## reaction Ru(cyclo[CCHCHCHCH])(Cp)* → Ru(Cp)* + cyclo[CCHCHCHCH]* on Al/Ru-terminated RuAl(110)
harmonic transition-state theory on rev-vdW-DF2 results
remark: this method missed its lab check on barriers; the barrier may be too low, as DFT didn't follow the whole path
log10 of the reverse rate coefficient in s⁻¹ per surface site at 300 °C, for unit coverages of the reacting species: 7.7

## SiHI2 on Si-terminated tetragonal MoSi2(112) with 8.1 preadsorbed Cl atoms per nm², surface cell area 1.24 nm²
RPBE//rev-vdW-DF2 results
remark: the same calculation in rev-vdW-DF2 missed its lab check on clean surfaces; the surface itself rearranges; the layer rearranges into a higher form than its reference, and a lower one may exist; the layer has a lower arrangement that the search missed; may include a further rebuilding of the surface
formation energy relative to HI(g), SiH4(g) and H2(g): 0.54 eV

## a-GaZnO (Ga:Zn = 5:1), O atom (bonded to 3 Ga; 3.81 Å from the defect) at an O vacancy (charge 0; the missing O was bonded to 3 Ga; nearest metals Ga at 1.5 Å, Ga at 1.7 Å, Ga at 2.9 Å, Ga at 3.0 Å and Zn at 3.5 Å)
DFT-r2SCAN results
remark: not checked against measurements; a learned potential made the glass; with the core hole its sign may differ
initial-state O 1s core-level shift (CLS) from the mean O binding energy in the defect-free film: -0.21 eV
initial-state O 1s core-level binding energy shift relative to the same atom in the defect-free structure: -0.03 eV

## rhombohedral GaInZnO4 (space group R3m), Al interstitial defect, ordered cell, q = +3, no phonon-electron scattering, isotropic average
HSE06 (partly with r2SCAN force constants) + T-matrix and Boltzmann transport results
remark: the same calculation in r2SCAN missed its lab check on dopants that give free carriers; the defect's scattering is probably a little low; the real, disordered material conducts heat much less well
threshold defect concentration (10% decrease in lattice thermal conductivity κ_lat, 300 K): 1.1e+19 cm⁻³
threshold defect concentration (50% decrease in lattice thermal conductivity κ_lat, 300 K): 2e+20 cm⁻³

## amorphous HfO2 with 6.7 OH groups/nm², Ta atom (bonded to 5 F, and to 2 O of the surface) of intact adsorbed TaF5, at a coverage of 0.84/nm²
r2SCAN ΔSCF on r2SCAN+rVV10 geometries results
remark: not checked against measurements; one small patch, and a learned potential made the glass; less sure for a transition metal in a compound
initial-state part of BE(Ta 4f7/2) − BE(4f7/2 of Ta bonded to 5 F in TaF5 gas): -1.38 eV

## gas-phase abstraction Sc(Me-amd)3 + OH → Sc(CH3NC(CH2)NCH3)(Me-amd)2 + H2O, Me-amd: N,N'-dimethylacetamidinate
PW6B95-D3(BJ)//ωB97X-D3(BJ) results
remark: the same calculation in ωB97M-V missed its lab check on transition metals' reaction enthalpies
ΔrH(298 K): -87.5 kJ/mol

## SnO2(110) (rutile, fluorinated, F coverage 9.3 nm⁻²), reaction Sn* + TMEDA(g) → Sn(TMEDA)* (TMEDA = tetramethylethylenediamine) at a top Sn atom (originally bonded to 5 O and 1 F), 1.29 nm² surface cell
HSE06-D3(BJ)//r2SCAN+rVV10 results
remark: not checked against measurements; a state may be metastable; its electronic state is in doubt; sensitive to the slab's thickness
reaction energy of ligand uptake: 0.12 eV

## metathesis reaction MoO2Br2 + Ga(CH3)3 → MoO2(CH3)Br + Ga(CH3)2Br in the gas phase
CCSD(T)//ωB97X-D3(BJ) results
remark: not checked against measurements
ΔrH(298 K): -27.6 kJ/mol